cerium gadolinium oxide (CeGd<sub>3</sub>O<sub>6</sub>) (Ia-3) by r2SCAN => E<sub>f</sub> -3.7 eV per atom
Mo<sub>8</sub>RuZn intermetallic (C2/m) by r2SCAN => E<sub>f</sub> 0.0 eV per atom